Calculated properties

CuVF8 (P21212) by r2SCAN+U => total magnetic moment per atom 0.00 μB/atom